Simulation summary

DFT-PBE run on In (P6_3/mmc) (remark: doubtful) finished: density of states within about 0.2 eV of the Fermi energy = 0.487 states/eV per atom, Fermi velocity averaged over the Fermi surface = 9.491 10⁵ m/s
DFT (r2SCAN) run on NbTiN2 (P4/mmm), uniaxially strained by -1% along [110] finished: density of states within about 0.2 eV of the Fermi energy = 0.435 states/eV per atom, Fermi velocity averaged over the Fermi surface = 8.305 10⁵ m/s